Calculated properties

| crystal | symmetry | functional | result |
|---|---|---|---|
| TiTcSi | P-62m | DFT-r2SCAN | cell volume per atom 14.2 Å^3/atom |
| Be3P2 | P42/nmc | DFT-r2SCAN | theoretical E_gap 1.01 eV |